DFT results

When PbLa2Cl8 [C2/m] is calculated with r2SCAN+rVV10, the hole effective mass along [010] is 0.96 m0 and the hole mass parallel to the c-axis is 1.2 m0.
When Mn3CrO8 [P63mc] is calculated with r2SCAN+U shifted to the HSE06 gap, the n(0) is 2.62, the ion-clamped dielectric constant is 6.87, the optical constant n at 589 nm is 3.40, the birefringence Δn at long wavelengths is 0.117, the 589 nm birefringence is 0.435 and the direct optical absorption onset E_onset at 1 μm⁻¹ is 2.10 eV.
When Fe2RuGaC [P4/mmm] is calculated with r2SCAN with spin–orbit coupling, the anisotropy constant K is 2.39 MJ/m³ and the anisotropy energy E_ani is 0.44 meV per magnetic atom.
When KBiHg2F8 [Pmmm] is calculated with r²SCAN, the hole effective mass along [010] is 1.6 m0 and the hole effective mass along the a axis is 5.5 m0.